manganese at the Mo(110)//bcc Ta(110) coincidence interphase boundary, lowest-energy site, 1 solute per 0.63 nm², 9:8 coincidence of surface cells, 19.5° rotation, Ta strained 1.1% and 1.1%
functional: r²SCAN
remark: an idealized interface, with no sites tried inside the Ta; an atom of the conductor has entered the other material
shortest Mn-Mo distance from the solute: 2.52 Å
shortest Mn-Ta distance from the solute: 2.62 Å
Bader charge of the Mn solute: -0.45 e
Hirshfeld magnetic moment of the Mn solute: 2.33 μB
Voronoi volume of the Mn solute: 15.2 Å³